Computed values

At the r2SCAN+rVV10 level, a free-standing (0001) film of 2 cation layers cut from wurtzite (P63mc) GaN (2×2 cell, with 1 × (N³⁻ added on the positive face and N³⁻ taken off on the negative face) per 35 Å² cell, faces named by its polarization as cut) (remark: not checked against measurements; the film left that phase as it relaxed, and what it became depends on the search; the phase may yet survive in DFT) shows a surface excess stress per side of the slab, parallel to the 6.37 Å cell axis (negative if compressive) of 1.64 N/m, a surface excess stress per side of the slab, at right angles to the 6.37 Å cell axis (negative if compressive) of 1.41 N/m and a magnitude of the excess shear stress per face along the 6.37 Å cell edge of 0.19 N/m.